Within transition-state theory on optB88-vdW//r²SCAN+rVV10 (no better than guessing on published processes), the initial uptake of HfI4 after the inhibitor trimethoxy(propyl)silane (100 Pa; a layer with a one-molecule gap in each cell wherever it stays) on bare W(110) versus amorphous SiO2 with 4.1 OH per nm² (precursor at 10 Pa) (remark: r2SCAN+rVV10 missed its lab check on sticking probabilities; first steps on ideal surfaces, not a film's selectivity; one patch of a glass that a learned potential made; the reference surface relaxed to a lower form; the slab has a lower form; this approach missed its lab check on selectivity) is found to have a log10(R_W(110)/R_SiO2) for uptake at 150 °C of 0.0.